{"formula": "Ta(CH3)F4(a) → TaF4(a) + CH3(a) at the Al-terminated Al3Ta(110) surface", "xc": "rev-vdW-DF2", "breaking Ta-C bond distance at the TS [Å]": 3.23, "magnitude of the imaginary vibrational wavenumber at the saddle point, slab kept rigid [cm^-1]": 17, "net QTAIM charge on the adsorbate in the transition state [e]": -2.27, "zero-point energy correction to the forward activation energy [eV]": -0.01}